First-principles data

Q: What does DFT (r2SCAN) give for Mg at the Ru(0001)/N-terminated wurtzite AlN(000-1) coincidence interface (most stable site, one solute atom per 0.76 nm², matched at 4:3 surface cells, rotated by 30°, AlN strained by 0.5% and 0.5%) (remark: an idealized interface, with no sites tried inside the AlN)?
A: The distance from the Mg solute to the nearest N atom is 2.33 angstrom, the distance from the Mg solute to the nearest Ru atom is 2.64 angstrom, the distance from the Mg solute to the nearest Al atom is 2.80 angstrom, the Bader charge of solute Mg is 1.65 e and the Mg solute Voronoi volume is 13.5 Å3.